First-principles data

At the PBEsol level, LaCoAl$_6$ in P4/mmm, tetragonal shows a density of states N(E) averaged over approximately E$_F$ ± 0.4 eV of 0.392 states/eV per atom. At the PBEsol level, a neutral Rh monovacancy (site 1 of 3) in CaY$_2$Rh$_9$ in C2/m, monoclinic (cell size N$_{atoms}$ = 36) shows a density of states N(E) averaged over approximately E$_F$ ± 0.4 eV of 1.028 states/eV per atom. At the MS1 level, Sr$_3$Al$_2$Sn$_4$ in C2/m, monoclinic shows a density of states N(E) averaged over approximately E$_F$ ± 0.4 eV of 0.195 states/eV per atom. According to PBEsol, Ba4Ca5 in I4/mmm has a density of states N(E) averaged over approximately E$_F$ ± 0.4 eV of 1.522 states/eV per atom.